1. HfZrO4 (HZO) (#7), interstitial N, total magnetic moment 0 μB for q = +3 and 1 μB for q = +2, metastable configuration at q = +3: r²SCAN (remark: a lower electronic state was found; the host also self-traps holes; such barriers missed their lab check, and real ones can be far lower) classical hole trapping barrier from configuration-coordinate potential energy curves, defect charge +2 before capture 0.15 eV, Marcus barrier for hole capture in charge state +2 0.13 eV
2. La2Si2O7 (amorphous), reaction Si-O + HCl → Si-Cl + H-O of one molecule with one Si-O bond, for a representative 1.69 Å bond between the Si under attack (bound to 4 O) and the leaving-group O (bound to 2 Si and 1 La, at 90° and 135° to the bond): r²SCAN+rVV10 (remark: a learned potential made the glass; other bonds change too; includes a lasting rearrangement of the glass) zero-point contribution to the precursor-state energy (referenced to the gas-phase molecule and pristine glass) 0.09 eV, reaction-energy zero-point correction ΔZPE (free gas and pristine glass as reference) 0.16 eV
3. Cl transfer to the surface (Si2Cl6* → SiCl2SiCl3* + Cl*) on the Si-terminated (112) slab of tetragonal MoSi2 with a preadsorbed I layer of 4.8 atoms nm⁻², in-plane cell area 1.24 nm²: r²SCAN+rVV10//rev-vdW-DF2 (remark: the same calculation in rev-vdW-DF2 missed its lab check on clean surfaces' barriers; the barrier may be too high, as the path starts above the reactants' lowest state; the surface itself rearranges; the layer rearranges into a higher form than its reference, and a lower one may exist) activation barrier relative to the adsorbed reactant 1.94 eV, apparent activation barrier, referenced to the gas-phase reactant 1.50 eV
4. beta-gallium oxide, substitutional Si impurity at the Ga site complexed with a substitutional Li impurity at the Ga site, charge 0, spin 1/2, on the Ga site with 4 O at a mean 1.84 Å and the Ga site with 4 O at a mean 1.84 Å, about C1 symmetry, nucleus: Ga with 4 O at 1.81 to 1.89 Å, 1.89 Å from the atom with the most spin: DD-PBE0 on HSE06 geometries ⁶⁹Ga quadrupole coupling constant -25.0 MHz, atomic spin population (Voronoi partitioning) -0.006 electrons
5. amorphous InGaZnO4 quenched at 3 K/ps, mean spectrum of 8 random O atoms, quenched sample no. 5, free of defects, convolved with a 1 eV broadening function, energies calibrated on the observed peak of ZnO: r²SCAN with a full core hole (remark: not checked against measurements; a learned potential made the glass) σ_peak of the O K-edge absorption (single peak) 0.97 Mb
6. (101)-oriented alpha-cristobalite SiO2 with a silanol number of 4.9 OH/nm2 (all single silanols), reaction Mg-O-H* + Zr(NMe2)4 → Mg-O-Zr(NMe2)3* + HNMe2 (next cycle's ligand exchange; following O-H* + MgCp2 → O-Mg(C5H5)* + CpH and then O-Mg(C5H5)* + H2O → O-Mg(OH)* + CpH; the grafted Mg is bonded to two O and one OH of the surface), in-plane supercell area of 1.63 nm²: transition-state theory on HSE06-D3(BJ)//r²SCAN+rVV10 (remark: r2SCAN+rVV10 missed its lab check on barriers; a barrierless path may exist; a lower path may exist; the products lie above the transition state; the starting surface has a lower form) common logarithm of the rate coefficient in s⁻¹ for reaction from the adsorbed state at T = 100 °C 8.9, common logarithm of the rate coefficient in s⁻¹ for reaction from the adsorbed state at T = 200 °C 9.7, common logarithm of the rate coefficient in s⁻¹ for reaction from the adsorbed state at T = 300 °C 10.2, common logarithm of the rate coefficient in s⁻¹ for reaction from the adsorbed state at T = 400 °C 10.5
7. HfO2 (Pca21), C on O's site next to Zr on Hf's site, charge -1, spin 1/2, on the O site with 4 Hf at a mean 2.18 Å, about C1 symmetry, nucleus: O with 4 Hf at 2.12 to 2.27 Å, 2.53 Å from the atom with the most spin: PBEsol on HSE06 geometries (remark: this charge is never the stable one; the electron may be partly the host's own) isotropic ¹⁷O HFCC -27.2 MHz, electron–nuclear dipolar coupling constant T for ¹⁷O (A∥ = A_iso + 2T) -11.2 MHz, eQV_zz/h at the ¹⁷O nucleus -1.15 MHz, atomic spin population (Voronoi partitioning) 0.074 electrons
8. α-alumina (#167), substitutional Hf impurity at the Al site complexed with a substitutional Hf impurity at the Al site, charge -1, spin 1/2, about Ci symmetry, nucleus: Al with 6 O at 1.85 to 1.99 Å, 3.57 Å from the atom with the most spin, mean of 2 alike: HSE (remark: the isotropic part lacks core polarization) ²⁷Al isotropic hyperfine coupling constant 9.13 MHz, axial part b of the aluminum-27 hyperfine interaction (A∥ = A_iso + 2b) 0.58 MHz
9. H-passivated Si(100)-2×1 surface made up of H–Si–Si–H dimers, band of the C-C stretch of CH bonded to two C (mixed with the Si-C stretch of C bonded to two C and Si; bend of CH bonded to two C; the 4th highest in wavenumber of 4 such; one mode per cell) at the reacting site after the step Si-H* + SiPh(OMe)3 → Si-SiPh(OMe)2* + MeOH, in-plane cell area of 1.2 nm²: GGA-PBEsol (remark: not checked against measurements; the product may have lower forms; rough, from few k-points) I_IR per cell (in-plane, x + y) 49 km/mol
10. subsurface O interstitial at the Al-terminated RuAl(100) surface, 4 O* per cell, areal density 5.6 nm⁻², weakest-binding one moved to its minimum-energy site in the first 2.15 Å under the surface, other O* staying adsorbed: BEEF-vdW on rescaled rev-vdW-DF2 geometries (remark: the same calculation in rev-vdW-DF2 missed its lab check on pure metals; metastable, as a structure with another adatom moved lies lower) E − E(O on surface) 3.01 eV
11. Ge(100)-(2×1), with one OH and one H on each dimer, and every OH on the same side of the row, band of the Hf-O stretch of O bonded to Ge and Hf (mixed with the motion of the slab's own bonds; Ge-O stretch of O bonded to Ge and Hf; 2 modes per cell) at the reacting site after the step O-H* + Hf(NEtMe)4 → O-Hf(NEtMe)3* + HNEtMe, 1.3 nm² cell: r²SCAN+rVV10 (remark: the product may have lower forms) harmonic frequency ω of the band's lowest-frequency mode 307 cm⁻¹, harmonic vibrational frequency of the band's highest mode 325 cm⁻¹
12. interstitial O near the interface of amorphous Al2O3 on amorphous InGaZn4O7, 0.7 Å into the amorphous Al2O3 from interface 1, bonded to 1 Al + 3 Zn at charge +1, bonded to 1 Al + 1 Ga + 1 Zn at charge -2, Fermi level at the VBM of amorphous InGaZn4O7, against O2 molecules: r²SCAN (remark: one site in one model; not converged with the cell's size; not checked against measurements) formation energy, charge state -2 1.96 eV
13. germanium interstitial (Ge_i) in the vicinity of the interface between HfO2/SiO2 and Si0.75Ge0.25(001) coherently strained to silicon, 1.4 Å into the amorphous SiO2 from interface 4, the lower (001) face of Si0.75Ge0.25 against SiO2, bonded to 3 O at charge +2, bonded to 1 H + 1 O + 2 Si at charge 0: TASK (remark: one site in one model; the defect moves or rebonds away from this site; not converged with the cell's size; its depth differs with its charge; the same calculation in HSE06 missed its lab check) effective electron correlation energy, U_eff, of the defect in charge state +1 -2.04 eV
14. Ta(CH3O)5(NH) adsorbed on (10-11)-oriented ε-TaN terminated by nitrogen atoms: rev-vdW-DF2 net Bader charge of the adsorbate -1.45 e, work-function difference between the surface with and without the adsorbate, one adsorbate per 1.96 nm² -0.53 eV, highest harmonic vibrational frequency of the adsorbate 3310 cm⁻¹
15. Cu(CH3C(O)CHC(CH2)O) adsorbed on Al/Cu-terminated θ-CuAl2(101): rev-vdW-DF2 (remark: some starts fell apart, so it may be short-lived) net Bader charge of the adsorbate -2.51 e, work-function difference between the surface with and without the adsorbate, one adsorbate per 1.41 nm² -0.45 eV, highest harmonic vibrational frequency of the adsorbate 3110 cm⁻¹
16. MgZn7Se8 (#216), substitutional Y impurity at the Zn site, ordered compound, not a random alloy, Wyckoff site 4b, 4 × Se at d_avg = 2.47 Å: DD-RSH-CAM + a hydrogenic model with r²SCAN's band mass (remark: this method missed its lab check) (0/+) level relative to the valence band maximum 3.18 eV, (0/+) level's depth below the conduction band minimum 0.02 eV